Calculated properties

[LAK on r2SCAN geometries] low-density non-crystalline InGaZnO4 (mass density 5.53 g/cm³), Zn atom (bonded to 4 O; 3.63 Å from the defect) at interstitial H (charge +1; as a hydroxyl; nearest metals Ga at 2.4 Å, In at 2.7 Å, Ga at 2.8 Å, Zn at 2.9 Å and In at 3.5 Å) (remark: such values missed their lab check; a learned potential made the glass): nuclear quadrupole coupling constant C_Q of ⁶⁷Zn = -20.9 MHz